Calculated properties

Within r2SCAN+U+rVV10, iron diiodide (FeI2) (space group C2/m, no. 12) is found to have a number of electrons in occupied 3d states per Fe atom of 6.3, a barycentre of the filled part of the Fe 3d band referenced to the valence band edge Ev of -3.97 eV, a number of electrons in occupied 5p states per I atom of 5.5 and a barycentre of the filled part of the I 5p band referenced to the valence band edge Ev of -1.93 eV.

YbAuZn (space group Pnma, no. 62) was studied in r2SCAN, where its number of electrons in occupied 3d states per Zn atom equals 10 and its Zn 3d-band center vs. EF (occupied states) equals -7.57 eV.